Formula, Space group, System, Method, Remark, Result, expt.
Mo2WPt6Cu3, "Cmmm, #65", -1% isotropic strain within the (001) plane, HISS, -, calculated bandgap 0.00 eV, -
VZr3S7Se, P3m1, -, rVV10, -, net spin moment 0.09 μB/atom, -
Ti4Ru2NiAl9, "P4mm, #99", -, rMS-RPBEl, -, density of states within about 0.4 eV of the Fermi energy 0.662 states/eV per atom, -
BaSrCd4O6, C2/m, -, PET-OMat-S (machine-learned potential), -, frequency of the lowest Γ-point optical mode (negative values denote imaginary frequencies) 61.46 cm-1, -
AgAlS2, "P3m1, #156", +0.5% strain applied along the [11-20] axis, AM05, -, strain energy 0.134 meV/atom; axial stress under uniaxial loading (tensile positive) 0.516 GPa, -
Rb5AgAs2, "R-3m, #166", -, PBEsol+D3(BJ), -, formation energy per atom -0.35 eV per atom, -
W2TiS5Te, "Cm, #8", -0.5% isotropic strain within the (001) plane, r²SCAN+D3(BJ), -, cell volume per atom 19.7 Å³ per atom, -
LaCrCl2F4, "I4/mmm, #139", (101)-layered antiferromagnetic order, hybrid DFT (HSE06), -, net spin moment 0.00 μB/atom, -
Ti2Ag5, "I4/mmm, #139", "+1.5% [100] uniaxial strain, lateral dimensions fixed", DFT-PBEsol, -, density of states within about 0.2 eV of the Fermi energy 0.440 states/eV per atom; strain energy 1.938 meV/atom; axial stress under uniaxial loading (tensile positive) 2.600 GPa, -
Ag7Cu2, "I4/mmm, #139", -, DFT-PBEsol, -, formation energy per atom 0.04 eV per atom, -
Rb4IrS4, "C2/m, #12", -, DFT (r2SCAN), not the ground state; doubtful: the gap is so narrow that the bands may be crossed or inverted, calculated bandgap 0.13 eV, -
post-perovskite Ga2O3, -, -, DFT-PBEsol, -, frequency of the lowest Γ-point optical mode (negative values denote imaginary frequencies) -52.13 cm-1; average ε∞ 5.106; zero-frequency electronic refractive index (directional average) 2.260, "Ga2O3 (C2/m): refractive index = 1.93; Ga2O3 (β, C2/m): electronic permittivity = 3.6"